First-principles data

1. rhombohedral PdZnPb₂O₆ (space group R3, #146): DFT-PBEsol volume per atom 12.6 A^3/atom